DFT results

| formula | space group | system | functional | maximum phase-matched d_eff at 800 nm [pm/V] | NLO FOM d²/n³ (phase-matched, 800 nm) [pm²/V²] | powder-averaged second-order nonlinear optical coefficient d at 800 nm [pm/V] | largest nonlinear optical coefficient d at 800 nm with all waves polarised in the same direction [pm/V] |
|---|---|---|---|---|---|---|---|
| Rb2IO6N | #7 | wavelength: 800 | at 800 nm, r2SCAN carried to HSE06's gap by Miller's rule | 5.07 | 5.11 | 4.50 | 8.73 |
| SnTiBa2O6 | #38 | wavelength: 800 | at 800 nm, r2SCAN carried to HSE06's gap by Miller's rule | 0.00 | 0.00 | 4.69 | 7.15 |